First-principles data

Crystal, Symmetry, Case, Theory, Remark, Surface energy [J/m²]
HfZrAsP, P-3m1, "(11-20) surface, 3.7 Å film", PBEsol, -, 1.5
WTiSiC3, P3m1, "(11-20) surface, 6.3 Å film", HSE06, doubtful: it includes the strain energy of another functional's geometry, 2.0
Sc2AsSb(110) surface, P4/mmm, 14.0-Å-thick slab, HISS+SOC, doubtful: it includes the strain energy of another functional's geometry, 0.6
Sc4Te4Se, C2/m, "(110) surface, 7.5 Å film", r2SCAN+SOC, doubtful: it includes the strain energy of another functional's geometry, 0.9
cesium bromodiiodide(001) surface, Pnma, 14.5-Å-thick slab, r2SCAN, -, 0.1
Mg3Y3Ir2Au(10-10) surface, P-62m, 12.7-Å-thick slab, r2SCAN+SOC, doubtful: it includes the strain energy of another functional's geometry, 1.3
WCo(10-10) surface, P63/mmc, 12.4-Å-thick slab, PBEsol, -, 3.5
Ca2MgS3, Immm, "(100) surface, 11.6 Å film", PET-OMat-S+D3(BJ) (machine-learned potential), -, 1.2